First-principles data

sapphire (aluminum(III) oxide), C_O–Si_Al pair, charge +2, spin 1/2, about C1 symmetry, nucleus: Al with 6 O at 1.83 to 2.01 Å, 2.95 Å from the atom with the most spin / PBEsol on HSE06 geometries / quadrupole coupling constant C_Q(²⁷Al): 5.55 MHz / spin density integrated over the atom's Voronoi cell: 0.007 electrons